Calculated properties

Formula	Space group	Case	Functional	Hole mass (harmonic mean over directions) [m_e]	Energy relative to the unstrained cell [meV/atom]	Shear stress [GPa]
InAlN2	P3m1	sheared by +2.4% between the [1-100] and [0001] axes	DFT (PBE)	0.493	1.426	1.435